Calculations on NaRa7Pt (space group I4mm) with r2SCAN meta-GGA yield a net magnetization of 0.00 μ_B/atom.